First-principles data

| Crystal | Case | Method | Remark | Initial-state Sn 3d binding-energy shift from the perfect crystal (one atom 4.7 Å from the defect's centre) [eV] | Initial-state Sn 3d binding-energy shift from the perfect crystal (one atom 4.9 Å from the defect's centre) [eV] |
|---|---|---|---|---|---|
| cassiterite (stannic oxide) | tantalum substituting for tin paired with gallium substituting for tin (Ta_Sn–Ga_Sn), charge 0 | r²SCAN | such values missed their lab check, which had only other elements | -0.13 | 0.15 |